Calculated properties

Q: What does r2SCAN meta-GGA give for Li4Tm3ScSe8 (R-3m)?
A: The basal-plane hole effective mass is 1.1 m_e and the m*h,∥c is 0.48 m_e.

Task: estimate the r²SCAN+rVV10 result for Na2BiNpSe4 (P2/m).
Answer: hole effective mass along the b axis 0.45 m_e and m*h,∥c 16 m_e

Q: What does r2SCAN meta-GGA give for SrRhTeO6 (P312)?
A: The basal-plane hole effective mass is 2.8 m_e and the m*h,∥c is 3.9 m_e.

Task: estimate the r²SCAN+rVV10 result for Cs2MgZnCl6 (R-3m).
Answer: basal-plane hole effective mass 2.8 m_e and m*h,∥c 5.3 m_e